Simulation summary

At the r²SCAN+rVV10 level, LaTe2 (lanthanum ditelluride) [Immm] shows a distance between nearest tellurium atoms of 2.77 Å and a first-neighbor distance r(La–Te) of 3.16 Å.

At the DFT-r2SCAN level, VRu2Pt [P4/mmm] (remark: metallic, and in good metals electrons carry most of the heat) shows a Pugh's ductility index (B/G) of 1.67, a longitudinal sound velocity of 6.31 km s⁻¹, a speed of sound (transverse waves) of 3.65 km s⁻¹, a Debye velocity of 4.05 km s⁻¹, a Debye temperature (Θ_D) of 503 K and a minimum lattice thermal conductivity κ_min of 1.3 W/m-K.

According to r²SCAN+rVV10, C16H12CdCl2N4O2 [C2/c] has a computed direct band gap of 3.33 eV.

At the r²SCAN shifted to the HSE06 gap level, Li6OF4 [Cmcm] shows a static index of refraction (electronic only) of 1.45, an ε_∞ of 2.10, a refractive index at 589 nm of 1.46, a Δn (long-wavelength limit) of 0.029, a 589 nm birefringence of 0.031 and an Abbe coefficient of 81.